Computed values

When SnInSc4N2 (space group P-6m2, No. 187) is calculated with r2SCAN, the electrons per atom (filled shells, Sn 5s) is 1.5, the band centre from the Fermi level (filled shells, Sn 5s) is -7.45 eV, the electrons per atom (filled shells, Sn 5p) is 2.9, the band centre from the Fermi level (filled shells, Sn 5p) is -2.92 eV, the electrons per atom (filled shells, N 2p) is 4.2 and the band centre from the Fermi level (filled shells, N 2p) is -4.20 eV.
We ran r2SCAN+U on SrMo3O14P2 (space group P2_1/m, No. 11) and found that its electrons per atom (filled shells, Mo 4d) is 3.5, its band centre from the valence band top (filled shells, Mo 4d) is -4.99 eV, its electrons per atom (filled shells, P 3p) is 1.0, its band centre from the valence band top (filled shells, P 3p) is -6.69 eV, its electrons per atom (filled shells, O 2p) is 4.9 and its band centre from the valence band top (filled shells, O 2p) is -4.04 eV.
When C14H18O4 (space group P2_1, No. 4) is calculated with r2SCAN+rVV10, the electrons per atom (filled shells, C 2p) is 2.7, the band centre from the valence band top (filled shells, C 2p) is -5.38 eV, the electrons per atom (filled shells, H 1s) is 0.7, the band centre from the valence band top (filled shells, H 1s) is -5.46 eV, the electrons per atom (filled shells, O 2p) is 4.3 and the band centre from the valence band top (filled shells, O 2p) is -4.61 eV.
We ran r2SCAN on Cs2LiIrC6N6 (space group Fm-3m, No. 225) and found that its electrons per atom (filled shells, Cs 5p) is 6.0, its band centre from the valence band top (filled shells, Cs 5p) is -6.66 eV, its electrons per atom (filled shells, Ir 5d) is 7.5, its band centre from the valence band top (filled shells, Ir 5d) is -2.84 eV, its electrons per atom (filled shells, C 2p) is 2.6 and its band centre from the valence band top (filled shells, C 2p) is -2.94 eV.
We ran r2SCAN+rVV10 on SbSeO3F (space group P2_1/m, No. 11) and found that its electrons per atom (filled shells, O 2p) is 4.9, its band centre from the valence band top (filled shells, O 2p) is -3.12 eV, its electrons per atom (filled shells, F 2p) is 5.6 and its band centre from the valence band top (filled shells, F 2p) is -4.14 eV.
We ran r2SCAN+rVV10 on PdY6Te2 (space group Pnma, No. 62) and found that its electrons per atom (filled shells, Y 4d) is 2.1, its band centre from the Fermi level (filled shells, Y 4d) is -1.67 eV, its electrons per atom (filled shells, Pd 4d) is 9.2, its band centre from the Fermi level (filled shells, Pd 4d) is -3.51 eV, its electrons per atom (filled shells, Te 5s) is 1.6 and its band centre from the Fermi level (filled shells, Te 5s) is -12.49 eV.
When CuPd3Hf8 (space group P4/mmm, No. 123) is calculated with r2SCAN, the electrons per atom (filled shells, Hf 5d) is 3.0, the band centre from the Fermi level (filled shells, Hf 5d) is -1.82 eV, the electrons per atom (filled shells, Pd 4d) is 9.2, the band centre from the Fermi level (filled shells, Pd 4d) is -3.91 eV, the electrons per atom (filled shells, Cu 3d) is 9.7 and the band centre from the Fermi level (filled shells, Cu 3d) is -3.37 eV.
When Cs2MgTiTe4 (space group Fddd) is calculated with r2SCAN+rVV10, the electrons per atom (filled shells, Cs 5p) is 6.0, the band centre from the valence band top (filled shells, Cs 5p) is -8.48 eV, the electrons per atom (filled shells, Ti 3d) is 2.8, the band centre from the valence band top (filled shells, Ti 3d) is -1.64 eV, the electrons per atom (filled shells, Te 5s) is 1.8 and the band centre from the valence band top (filled shells, Te 5s) is -10.22 eV.